| Compound | Theory | Remark | Result |
|---|---|---|---|
| Fm$\bar{3}$m LaH$_{2}$(110)/Fd$\bar{3}$m MgAl$_{2}$O$_{4}$(100) stack, coincidence cell 2 | r2SCAN+rVV10 with HSE06 band edges | this method failed a lab check: a barrier's change between two metals on one substrate | Schottky barrier height for electrons 1.75 eV; Schottky barrier height for holes 5.52 eV |
| Immm LiC(101)/Fd$\bar{3}$m Ge(110) heterojunction | r2SCAN+rVV10 with HSE06 band edges | - | valence band offset E$_{v}$(LiC) − E$_{v}$(Ge) -2.93 eV; conduction band offset E$_{c}$(LiC) − E$_{c}$(Ge) 1.04 eV |